First-principles data

Task: estimate the AM05 result for tetragonal Sr₂NbO₄ [No. 139] (at 10 GPa).
Answer: average volume per atom 13.8 A^3/atom

Q: What does MS0 give for WGeSi [Cmmm]?
A: The average volume per atom is 14.1 A^3/atom.